When the (001) surface of BaAgCrTe3 in P21/m (9.5 Å film) is calculated with HSE, the total magnetic moment per atom is 0.5 μB/atom.
When a neutral B interstitial in Nb2VPd9 in P4/mmm (24-atom cell) is calculated with GGA-PBEsol, the electronic density of states near the Fermi level (within about 0.4 eV) is 0.987 states/eV per atom, the near-EF spin polarization is 26.53 %, the total magnetization of the cell is 5.517 Bohr magnetons and the maximum spin magnetic moment on a single atom is 1.462 Bohr magnetons.